Computed values

With HSE06 on r2SCAN geometries, we obtain for an O atom (neighbours Zn at 1.85 Å (which has 4 O), In at 2.09 Å (5 O), In at 2.19 Å (4 O), Zn at 2.42 Å (4 O); 2.55 Å from the defect) at an O vacancy holding one H (charge +1; as H on metal; the missing O was bonded to 2 In and 1 Zn; nearest metals In at 1.9 Å, In at 2.2 Å, Zn at 3.0 Å, Ga at 3.2 Å and In at 3.7 Å) in amorphous mixed oxide of indium, gallium and zinc in the atomic proportions 3:1:1 (remark: such values missed their lab check; a learned potential made the glass; includes a lasting rearrangement of the glass) a C_Q(¹⁷O) of 4.24 MHz and an asymmetry parameter of the nuclear quadrupole interaction of 0.76.

With HSE06 on r2SCAN geometries, we obtain for an O atom (bonded to 2 Ga and 1 Zn at 1.83 to 2.05 Å) in amorphous InGaZnO4 of low density (4.75 g/cm³) (defect-free, quenched sample 6) (remark: such values missed their lab check; a learned potential made the glass) a C_Q(¹⁷O) of 5.05 MHz.

With LAK on r2SCAN geometries, we obtain for an O atom (bonded to 2 In and 1 Ga; 3.06 Å from the defect) at an O vacancy holding one H (charge -1; as H on metal; the missing O was bonded to 4 In; nearest metals Ga at 1.7 Å, In at 1.7 Å, In at 1.8 Å, In at 3.2 Å and Zn at 3.6 Å) in amorphous mixed oxide of indium, gallium and zinc in the atomic proportions 4:1:1 (remark: such values missed their lab check; a learned potential made the glass; it may ionize in a larger cell; metals trap two of the electrons, and in HSE06 such forms are almost never as stable as charge +1; the sign means little, as η is near 1) a C_Q(¹⁷O) of -3.21 MHz.

Calculations on an O atom (bonded to 2 Ga and 2 Zn; to 1 Ga and 3 Zn without the defect; 2.69 Å from the defect) at an O vacancy holding two H (charge 0; as two H on metals; the missing O was bonded to 2 Ga and 1 Zn; nearest metals Ga at 1.9 Å, Zn at 1.9 Å, Ga at 2.2 Å, Ga at 2.8 Å and In at 3.6 Å) in amorphous mixed oxide of indium, gallium and zinc in the atomic proportions 2:1:1 with LAK on r2SCAN geometries (remark: such values missed their lab check; a learned potential made the glass; includes a lasting rearrangement of the glass; the sign means little, as η is near 1) yield a C_Q(¹⁷O) of -2.12 MHz.

With r²SCAN, we obtain for an O atom (bonded to 2 Ga; to 3 Ga without the defect; 1.92 Å from the defect) at interstitial H (charge +1; as a hydroxyl; nearest metals Ga at 2.4 Å, Ga at 2.5 Å, Ga at 2.7 Å, Ga at 3.1 Å and Ga at 3.3 Å) in amorphous Ga2O3 (remark: such values missed their lab check; a learned potential made the glass; includes a lasting rearrangement of the glass) a C_Q(¹⁷O) of 5.51 MHz and an asymmetry parameter of the nuclear quadrupole interaction of 0.55.

With r2SCAN with semicore states, we obtain for an O atom (bonded to 1 In and 2 Ga at 1.84 to 2.34 Å) in amorphous mixed oxide of indium, gallium and zinc in the atomic proportions 2:2:1 (defect-free quenched configuration #1) (remark: such values missed their lab check; a learned potential made the glass) a C_Q(¹⁷O) of 4.53 MHz.

With r²SCAN, we obtain for an O atom (bonded to 3 In and 1 Zn at 1.96 to 2.41 Å) in amorphous mixed oxide of indium, gallium and zinc in the atomic proportions 5:1:3 (defect-free quenched configuration #4) (remark: such values missed their lab check; a learned potential made the glass) a C_Q(¹⁷O) of 2.96 MHz and an asymmetry parameter of the nuclear quadrupole interaction of 0.81.

With LAK on r2SCAN geometries, we obtain for an O atom (bonded to 2 In and 2 Zn at 1.96 to 2.26 Å) in amorphous mixed oxide of indium, gallium and zinc in the atomic proportions 3:1:2 (defect-free quenched configuration #4) (remark: such values missed their lab check; a learned potential made the glass) a C_Q(¹⁷O) of -2.64 MHz.

Calculations on an O atom (bonded to 1 In, 1 Ga and 1 Zn; 3.34 Å from the defect) at interstitial H (charge +1; as a hydroxyl; nearest metals Ga at 2.3 Å, Zn at 2.4 Å, Ga at 3.3 Å, Zn at 3.3 Å and Zn at 3.4 Å) in amorphous mixed oxide of indium, gallium and zinc in the atomic proportions 1:3:2 with HSE06 on r2SCAN geometries (remark: such values missed their lab check; a learned potential made the glass) yield a C_Q(¹⁷O) of 4.50 MHz.

With LAK on r2SCAN geometries, we obtain for an O atom (bonded to 3 In; 3.71 Å from the defect) at an O vacancy (charge 0; the missing O was bonded to 1 In, 1 Ga and 1 Zn; nearest metals Ga at 1.6 Å, Zn at 1.7 Å, In at 2.3 Å, In at 3.0 Å and Zn at 3.1 Å) in amorphous mixed oxide of indium, gallium and zinc in the atomic proportions 4:2:3 (remark: such values missed their lab check; a learned potential made the glass) a C_Q(¹⁷O) of 3.66 MHz.

Calculations on an O atom (bonded to 1 In and 2 Zn; 3.74 Å from the defect) at an O vacancy holding one H (charge -1; as H on metal; the missing O was bonded to 1 In, 2 Ga and 1 Zn; nearest metals Ga at 1.3 Å, In at 1.7 Å, Zn at 2.7 Å, Ga at 3.1 Å and Zn at 3.3 Å) in amorphous mixed oxide of indium, gallium and zinc in the atomic proportions 2:1:3 with HSE06 on r2SCAN geometries (remark: such values missed their lab check; a learned potential made the glass; metals trap two of the electrons, and in HSE06 such forms are almost never as stable as charge +1) yield a C_Q(¹⁷O) of 4.88 MHz.

Calculations on an O atom (bonded to 2 In and 1 Ga at 1.86 to 2.11 Å) (the lower in coupling of 2 such) in amorphous mixed oxide of indium, gallium and zinc in the atomic proportions 3:2:1 (defect-free quenched configuration #2) with r2SCAN with semicore states (remark: such values missed their lab check; a learned potential made the glass) yield a C_Q(¹⁷O) of 5.24 MHz.